[r²SCAN] monoclinic ScTa3O9 (P21/m, #11): r2SCAN-calculated ε_inf = 5.14
[r²SCAN] orthorhombic Sc4C2As (Cmcm, #63): bulk modulus K = 122 GPa
[HSE] monoclinic ThTa2O7 (C2/m, #12) (remark: without LO-TO splitting): highest Γ-point phonon frequency = 832 cm-1
[GGA-PBEsol] monoclinic Ni2AlP (P21/c, #14): volume = 12 A^3/atom
[r²SCAN+U] tetragonal TiSn2O4 (P42/mbc, #135): mean free path at which the normalized cumulative κph reaches 0.5 at 300 K in r²SCAN+U BTE calculations = 37.6 nm, r2SCAN+U BTE mean phonon thermal conductivity at 300 K neglecting phonon-isotope scattering = 4.35 W/mK, four-phonon scattering fraction for heat-carrying modes at 300 K from the Boltzmann transport equation with r2SCAN+U = 10.0 %
[r²SCAN+rVV10] trigonal Cs6HgO2 (4-1-31) (P-31m, #162): surface energy = 0.2 J/m²
[r²SCAN] AcAs (Fm-3m): highest principal lattice thermal conductivity (LTC) at 300 K from an r2SCAN phonon BTE calculation = 10.16 W/mK
[r²SCAN+rVV10] cubic zinc telluride (F-43m, #216): highest principal lattice thermal conductivity (LTC) at 300 K from an r2SCAN phonon BTE calculation = 20.38 W/mK, isotope effect P = κ_pure/κ_nat − 1 on the lattice thermal conductivity at 300 K in vdW-corrected r2SCAN = 4.5 %
[HSE] arsenopyrite-type rhodium diphosphide (P21/c, #14): calculated minimum direct band gap = 1.18 eV, theoretical density = 6.17 g/cc, formation energy with respect to competing phases = -33 meV per atom [experimental value: density = 6.119 g/cm³ (x-ray)]
[rev-vdW-DF2] CsAuTe (Pmma): total magnetic moment per atom = 0.0 μB per atom
[Boltzmann equation in the hybrid HSE06] orthorhombic Gd4O4Se3 (Amm2, #38): relative weight of the Wigner coherence term in κ_lat at 300 K (BTE with the HSE06 hybrid functional) = 5.00 %, mean phonon Γ/ω (HSE06, 300 K) = 1.6 %
[r²SCAN] LiScO2 (I41/amd): highest principal lattice thermal conductivity (LTC) at 300 K from an r2SCAN phonon BTE calculation = 5.91 W/mK